Computed values

* Ga$_4$Cu$_8$Mn$_2$TiSc in I4/mmm, no. 139: PBEsol net spin moment 0.5 μB per atom
* SnAu$_2$Sb in P4/mmm, no. 123, [110] axis strained by +1.6%, remaining dimensions unchanged: HSE06 computed energy gap 0.0 eV
* Fe2CoPd9 in P4/mmm, +2.25% shear strain between [001] and [100]: PBEsol nearest-neighbor distance averaged over all atoms 2.666 Å, shortest Pd nearest-neighbour distance 2.662 Å, maximum first-shell bond length around palladium 2.740 Å
* Ga$_3$Nb$_4$ in P6/mmm, no. 191: SG4 mean atomic volume 16 Å3/atom
* BeCu2I4 in I-42m: HSE06 elastic stiffness coefficient c$_{33}$ 35.32 GPa, elastic stiffness coefficient c$_{44}$ 18.38 GPa, Poisson's ratio (Voigt–Reuss–Hill average) 0.262, longitudinal wave speed c$_L$ in a polycrystal 2.778 km/s, polycrystalline shear wave velocity 1.578 km/s, Debye temperature derived from elastic moduli 167.1 K
* GaInZnSe$_3$Te in P1, no. 1, P1 atomic arrangement with 50% mixed pairs: HSE06 mean atomic volume 28 Å3/atom
* SiO$_2$ in P$\bar{3}$m1, no. 164: rev-vdW-DF2 photon energy at which the absorption coefficient reaches 10 μm⁻¹ 7.451 eV, spectral reflectance at 589 nm 7.825 %, optical constant n at 589 nm 1.777, optical constant k at λ = 589 nm 0.000, optical constant n at 193 nm 2.009, optical constant k at λ = 193 nm 0.029; vs experiment: SiO2 (quartz, P3121): refractive index 1.553 (at 589.3 nm, 293 K)
* SnAu$_2$Mn in Fm$\bar{3}$m, no. 225, +1.5% strain applied along the [111] axis: PBEsol lattice constant a 6.603 Å, calculated density 13.10 g/cc, nearest-neighbor distance averaged over all atoms 2.843 Å, shortest Mn nearest-neighbour distance 2.841 Å, maximum first-shell bond length around manganese 2.914 Å, ⟨ε$_⊥$⟩ -0.584 %